Simulation summary

Task: estimate the DFT-PBEsol result for the band of the bend of CH bonded to two C and Hf (mixed with the C-C stretch of CH bonded to two C and Hf; the 2nd highest in wavenumber of 5 such; 2 modes per cell) at the reacting site before the step O-Hf(C5H5)(OH)2* + H2O → O-Hf(OH)3* + CpH (earlier: HfCp(NMe2)3 binds at O-H and loses NMe2 as HNMe2, then H2O replaces the grafted group's NMe2 with OH, releasing HNMe2 (twice)) on α-cristobalite SiO2(101) with 4.9 single silanols per nm² (1.6 nm² cell) (remark: not checked against measurements; rough, from few k-points).
Answer: infrared intensity (per cell, summed over both in-plane directions) 2.8 km/mol